Calculated properties

Crystal; Space group; Case; Functional; Energy to give off solid Cd by the RPA [eV per Cd atom]
HgCd3Te4; P-43m; reaction: release_Cd; the RPA on a reaction (on r²SCAN's orbitals); 1.03